Simulation summary

PBEsol with a finer k-mesh on r2SCAN+rVV10 geometries predicts that a short-circuited Mo(110)/wurtzite Al0.67Sc0.33N(0001)/Mo(110) capacitor (8 cation planes thick, ordered alloy with zigzag chains of the rarer cation, bcc Mo strained to fit the film, abrupt single-domain model, with 1/3 N removed for each outermost cation at its top interface, polarized toward the top interface) (remark: not checked against measurements; includes any change in the interface's reconstruction) has an energy change from the stoichiometric interface (relative to N2 at 0 K, uncorrected) of 2.67 eV per N removed.